Computed values

## one additional O atom incorporated in an amorphous Ta₅₀C₂₅N₂₅ matrix, mean over cells, most stable site half filled in equilibrium with ideal triplet O2 gas
PBEsol on rescaled r2SCAN geometries results
remark: not checked against measurements; a most stable site has a host atom moved to another place, and a lower one may have been missed; a learned potential made the glass
log10 of the gas pressure in bar (25 °C): -123.2
log10 of the gas pressure in bar (100 °C): -96.5
log10 of the gas pressure in bar (400 °C): -49.3

## an extra H atom in amorphous W2N, mean over cells, most stable site half filled in equilibrium with ideal H2 gas
r²SCAN results
remark: not checked against measurements; the glass itself settled at a site, which makes this unsure; a learned potential made the glass
log10 of the gas pressure in bar (25 °C): -1.6
log10 of the gas pressure in bar (100 °C): 0.1
log10 of the gas pressure in bar (400 °C): 3.2

## one additional H atom incorporated in an amorphous Pd₈₀Si₂₀ matrix, mean over cells, most stable site half filled in equilibrium with ideal H2 gas
r²SCAN results
remark: this method missed its lab check on diffusion barriers; a learned potential made the glass
log10 of the gas pressure in bar (25 °C): 0.1
log10 of the gas pressure in bar (100 °C): 1.3
log10 of the gas pressure in bar (400 °C): 3.4

## an extra Cl atom in amorphous TaN, mean over cells, most stable site half filled in equilibrium with ideal Cl2 gas
RPBE on rescaled r2SCAN geometries results
remark: not checked against measurements; a most stable site has a host atom moved to another place, and a lower one may have been missed; the glass itself settled at a site, which makes this unsure; a learned potential made the glass
log10 of the gas pressure in bar (25 °C): 4.5
log10 of the gas pressure in bar (100 °C): 5.5
log10 of the gas pressure in bar (400 °C): 7.2

## an extra N atom in amorphous WN, mean over cells, most stable site half filled in equilibrium with ideal N2 gas
r²SCAN results
remark: not checked against measurements; a cell of the glass isn't fully settled; a learned potential made the glass
log10 of the gas pressure in bar (25 °C): -10.6
log10 of the gas pressure in bar (100 °C): -6.6
log10 of the gas pressure in bar (400 °C): 0.4

## one additional F atom incorporated in an amorphous WSi₂ matrix, mean over cells, most stable site half filled in equilibrium with ideal F2 gas
PBEsol on rescaled r2SCAN geometries results
remark: not checked against measurements; a cell of the glass isn't fully settled; a most stable site has a host atom moved to another place, and a lower one may have been missed; a learned potential made the glass
log10 of the gas pressure in bar (25 °C): -70.8
log10 of the gas pressure in bar (100 °C): -54.8
log10 of the gas pressure in bar (400 °C): -26.7

## one additional O atom incorporated in an amorphous Ta₂N matrix, mean over cells, most stable site half filled in equilibrium with ideal triplet O2 gas
PBEsol on rescaled r2SCAN geometries results
remark: not checked against measurements; the glass itself settled at a site, which makes this unsure; a most stable site has a host atom moved to another place, and a lower one may have been missed; a learned potential made the glass
log10 of the gas pressure in bar (25 °C): -126.6
log10 of the gas pressure in bar (100 °C): -99.3
log10 of the gas pressure in bar (400 °C): -50.9

## one additional N atom incorporated in an amorphous Ta₄N₅ matrix, mean over cells, most stable site half filled in equilibrium with ideal N2 gas
PBEsol on rescaled r2SCAN geometries results
remark: not checked against measurements; the glass itself settled at a site, which makes this unsure; a most stable site has a host atom moved to another place, and a lower one may have been missed; a learned potential made the glass
log10 of the gas pressure in bar (25 °C): -54.4
log10 of the gas pressure in bar (100 °C): -41.6
log10 of the gas pressure in bar (400 °C): -19.0

## one additional N atom incorporated in an amorphous MoN matrix, mean over cells, most stable site half filled in equilibrium with ideal N2 gas
RPBE on rescaled r2SCAN geometries results
remark: not checked against measurements; a most stable site has a host atom moved to another place, and a lower one may have been missed; a learned potential made the glass
log10 of the gas pressure in bar (25 °C): 4.8
log10 of the gas pressure in bar (100 °C): 5.6
log10 of the gas pressure in bar (400 °C): 7.1